With DFT-LDA, we obtain for Hf2HF [P-4m2] (at 6 GPa) a DOS within ~0.2 eV of EF of 0.433 states/eV per atom and an average electron speed at the Fermi level of 3.658 10⁵ m/s.

With PET-OMat-S (machine-learned potential), we obtain for chromium iron aluminum germanide (CrFeAl2Ge2) [P-4m2] ((100) plane strained biaxially by +1%) a mean atomic volume of 15.2 Å³ per atom.